Simulation summary

According to HSE06, Li2GaAlSe4 [I-4] has a calculated Eg^dir of 3.59 eV and a calculated band gap with SOC of 3.51 eV.

According to HSE06, Ag3PuCl6 (silver plutonium chloride) [R-3] has a calculated Eg^dir of 3.38 eV.

According to HSE06, CrV(P2O7)2 [P1] has a calculated Eg^dir of 1.73 eV.

At the r²SCAN+U+rVV10 level, RbKCuCl4 (rubidium potassium copper chloride) [P21/m] shows a calculated Eg^dir of 1.05 eV.

At the r²SCAN+rVV10 level, Rb3Tl3AgCl8 (rubidium thallium silver chloride) [C2/m] shows a calculated Eg^dir of 0.36 eV and a calculated band gap with SOC of 0.34 eV.

At the r²SCAN+rVV10 level, LiAgUTe3 (lithium silver uranium telluride) [Cmcm] shows a calculated Eg^dir of 0.51 eV and a calculated band gap with SOC of 0.37 eV.

At the HSE06 level, Sc(TeO3)F [Pnna] shows a calculated Eg^dir of 4.76 eV, a calculated band gap with SOC of 4.56 eV and a calculated direct band gap with SOC of 4.73 eV.

According to HSE06, MnCrVO4 (manganese chromium vanadium oxide) [Imma] has a calculated Eg^dir of 2.90 eV.

According to r²SCAN+rVV10, C8H14O6 [P21] has a calculated Eg^dir of 6.19 eV.

According to r²SCAN+rVV10, Rb2ReI4Br2 [C2/m] has a calculated Eg^dir of 1.59 eV and a calculated band gap with SOC of 1.30 eV.

According to HSE06, InPF6 [R-3m] has a calculated Eg^dir of 6.01 eV and a calculated band gap with SOC of 5.66 eV.

According to HSE06, TlPbSeCl [R3m] has a calculated Eg^dir of 1.42 eV, a calculated band gap with SOC of 1.05 eV and a calculated direct band gap with SOC of 1.05 eV.

According to HSE06, Ac2CuSnO6 [C2/m] has a calculated Eg^dir of 3.75 eV and a calculated band gap with SOC of 3.59 eV.

At the r2SCAN level, Li3Sc3GeS8 [R-3m] shows a calculated Eg^dir of 0.43 eV.

At the HSE06 level, TlCr2Cl6 (thallium chromium chloride) [P21/m] shows a calculated Eg^dir of 0.28 eV.

According to HSE06, CaBi2S4 (calcium bismuth sulfide) [R-3m] has a calculated Eg^dir of 1.86 eV, a calculated band gap with SOC of 1.14 eV and a calculated direct band gap with SOC of 1.14 eV.

According to r²SCAN+rVV10, TlCaAcCl6 (thallium calcium actinium chloride) [P-31c] has a calculated Eg^dir of 4.85 eV and a calculated band gap with SOC of 4.49 eV.

At the HSE06 level, Cs2PdBr2F2 [Pmm2] shows a calculated Eg^dir of 3.08 eV and a calculated band gap with SOC of 2.91 eV.

According to r²SCAN+rVV10, C4H2BrIN2 [Pnma] has a calculated Eg^dir of 3.24 eV and a calculated band gap with SOC of 3.02 eV.

At the r²SCAN+rVV10 level, C15H22O3 [P1] shows a calculated Eg^dir of 4.11 eV.

According to r²SCAN+rVV10, C10H14O3 [P21] has a calculated Eg^dir of 3.71 eV.

At the HSE06 level, YTiSbO6 [P-31c] shows a calculated Eg^dir of 4.81 eV, a calculated band gap with SOC of 4.75 eV and a calculated direct band gap with SOC of 4.81 eV.

According to r²SCAN+rVV10, KUI2Br8 [P-1] has a calculated Eg^dir of 1.18 eV and a calculated band gap with SOC of 0.91 eV.

According to HSE06, KCoF4 (potassium cobalt fluoride) [Cmcm] has a calculated Eg^dir of 4.36 eV.